DFT results

| Compound | Symmetry | Case | Theory | Result |
|---|---|---|---|---|
| La3Mg7Tl4 | C2/m | - | DFT-r2SCAN | minimum over directions of the r2SCAN phonon-limited resistivity ρ at room temperature 38.80 micro-ohm cm |
| ZnGa2GeN4 | #121 | - | strained cells' stresses (r2SCAN) | longitudinal elastic modulus (AMSET input) 336 GPa |
| Fe2Ni | #63 | (010) facet | DFT-r2SCAN | surface energy σ 2.4 J/m² |
| FeOsSi2 | #4 | - | r2SCAN, at 300 K with vibrations | phonon-corrected volume V at room temperature from the r2SCAN meta-GGA 12.53 Å³/atom |
| Lu2MnTiO6 | #14 | - | Boltzmann equation in r2SCAN+U | coherence fraction κ_C/κ_L at room temperature (r2SCAN+U, BTE) 24.00 %; mean relative phonon linewidth at room temperature (BTE, r2SCAN+U) 4.60 % |
| CuGeAsTe | #160 | (11-26) facet | DFT-r2SCAN | surface energy σ 0.4 J/m² |
| TlIBr | #139 | - | r2SCAN+rVV10 | ΔE_f -0.6 eV atom⁻¹ |
| WGe2 | #62 | - | Meep, on r2SCAN | wire-grid polarizer extinction ratio at 365 nm 48.4 dB; WGP transmission T (λ = 365 nm) 53 % |